First-principles data

At the HISS level, copper substituting for gold (next to 3 Au and 4 In) in Au3In4Bi3 (space group P3m1, No. 156) (on 1 of 9 sublattice sites) shows a mean density of states in a window of roughly ±0.4 eV centred on EF of 0.340 states/eV per atom.
According to MACE-MPA-0 (machine-learned potential), a neutral scandium vacancy in ScTeS (space group Cmcm, No. 63) (36-atom host supercell, chemical potentials taken from the elemental phases) has a defect formation energy of 3.59 eV.
At the PBEsol level, LaPd4Zn8 (space group C2/m, No. 12) shows a mean density of states in a window of roughly ±0.4 eV centred on EF of 0.460 states/eV per atom.
At the PBEsol level, silver substituting for titanium in Ti2Pd3 (space group C2/m, No. 12) (on 1 of 12 sublattice sites) shows a mean density of states in a window of roughly ±0.4 eV centred on EF of 0.816 states/eV per atom.
According to LDA, neutral interstitial indium in ordered In0.5Al0.5As0.375Sb0.625 (space group Cm, No. 8) (32-atom host supercell, chemical potentials taken from the elemental phases) has a defect formation energy of 2.52 eV.
At the PET-OMat-S (machine-learned potential) level, the (010) surface of CsRbTlBi (space group Imm2) (15.7 Å film) shows a surface energy per unit area of 0.14 J/m^2.
At the PBE0-1/3 level, NbCl4 (space group C2/m, No. 12) shows a calculated band gap Eg of 3.40 eV.
At the PBEsol level, RhPtNiAl3 (space group P4mm, No. 99) shows a mean density of states in a window of roughly ±0.2 eV centred on EF of 0.369 states/eV per atom.